Computed values

Q: What does VASP (PBE) give for 3 µm of 2H-AlN, doped to 1e16 cm⁻³?
A: The breakdown voltage (BV) is 1630 V, the maximum field strength at breakdown is 5.74 MV/cm, the log10 of the tunneling current density at breakdown is -4.98 A/cm² and the drift velocity of electrons at breakdown is 0.844 10⁷ cm/s.

Task: estimate the VASP (mBJ) result for a 20-µm-thick wurtzite SiC drift layer doped at 2×10¹⁵ cm⁻³.
Answer: breakdown voltage (BV) 2570 V and minimum hole energy for impact ionisation 4.67 eV

Q: What does PBE bands corrected to HSE06 with PBE electron-phonon scattering, in energy-diffusion and device equations give for a 20-µm-thick wurtzite AlGaN2 drift layer doped at 4×10¹⁵ cm⁻³?
A: The breakdown voltage (BV) is 4840 V and the maximum field strength at breakdown is 3.25 MV/cm.

Q: What does VASP (PBE) give for 0.8 um (GeSi)(Si) (dopant conc. 1E+16 cm-3)?
A: The breakdown voltage (BV) is 19.6 V, the drift velocity of electrons at breakdown is 0.916 10⁷ cm/s and the field strength for a hole impact ionisation rate of 10⁴ per cm is 0.263 MV/cm.

Q: What does Quantum ESPRESSO (PBE) give for 20 µm of 3C-BP, doped to 3e15 cm⁻³?
A: The breakdown voltage (BV) is 362 V, the maximum field strength at breakdown is 0.646 MV/cm, the electric field for an electron ionisation coefficient of 10⁴ cm⁻¹ is 0.762 MV/cm and the drift velocity of electrons at breakdown is 1.33 10⁷ cm/s.

Task: estimate the diode avalanche simulation with ionisation coefficients from HSE06-matched PBE bands and PBE phonons result for 1 µm of GeSi, doped to 1e15 cm⁻³.
Answer: breakdown voltage (BV) 28.6 V

Task: estimate the VASP (PBE) result for 1.3 um GaP (dopant conc. 1E+16 cm-3).
Answer: breakdown voltage (BV) 50.6 V, drift velocity of electrons at breakdown 0.714 10⁷ cm/s and field strength for a hole impact ionisation rate of 10⁴ per cm 0.376 MV/cm

Task: estimate the VASP (mBJ) result for a 10-µm-thick 3C-BN drift layer with a doping concentration of 1 × 10¹⁶ cm⁻³.
Answer: breakdown voltage (BV) 3770 V and drift velocity of electrons at breakdown 1.44 10⁷ cm/s